Computed values

the gas-phase ligand-exchange reaction Sn(CH3)4 + AlH3 → SnH(CH3)3 + AlH2(CH3) was studied in transition-state theory with Eckart tunneling on r2SCAN-D4//ωB97X-D3(BJ) (remark: not checked against measurements), where its decadic logarithm of the reaction rate constant in cm³ per molecule per second at 100 °C in the high-pressure limit equals -14.6, its decadic logarithm of the reaction rate constant in cm³ per molecule per second at 200 °C in the high-pressure limit equals -14.3, its decadic logarithm of the reaction rate constant in cm³ per molecule per second at 300 °C in the high-pressure limit equals -14.1 and its decadic logarithm of the reaction rate constant in cm³ per molecule per second at 400 °C in the high-pressure limit equals -13.9.

Within transition-state theory with Eckart tunneling on ωB97M-V//ωB97X-D3(BJ), the gas-phase reaction MoOF4 + SiF(OH)(OSiH3)2 → Mo(OSiF(OSiH3)2)(OH)F4 (second reactant: a molecular model of a silanol beside a fluoride; surface modeled: silica) (remark: not checked against measurements) is found to have a decadic logarithm of the reaction rate constant in cm³ per molecule per second at 100 °C in the high-pressure limit of -28.8, a decadic logarithm of the reaction rate constant in cm³ per molecule per second at 200 °C in the high-pressure limit of -26.4, a decadic logarithm of the reaction rate constant in cm³ per molecule per second at 300 °C in the high-pressure limit of -24.7 and a decadic logarithm of the reaction rate constant in cm³ per molecule per second at 400 °C in the high-pressure limit of -23.5.